DFT results

According to hybrid DFT (HSE06), a Rh-on-Nb substitution in B-diniobium pentoxide (space group C2/c, no. 15) (remark: this charge state isn't settled) has a d_min(Rh–O), q = -1 of 1.86 Å, an off-center displacement of Rh (charge state -1) of 0.20 Å, a d_min(Rh–O), q = -2 of 1.97 Å and an off-center displacement of Rh (charge state -2) of 0.23 Å.
At the DFT (r2SCAN) level, Rh on Te's site in α-TeO2 (space group P41212) shows a d_min(Rh–O), q = -1 of 1.93 Å, an off-center displacement of Rh (charge state -1) of 0.05 Å, a d_min(Rh–O), q = -2 of 2.01 Å, an off-center displacement of Rh (charge state -2) of 0.40 Å, a d_min(Rh–O), q = -3 of 2.04 Å and an off-center displacement of Rh (charge state -3) of 0.72 Å.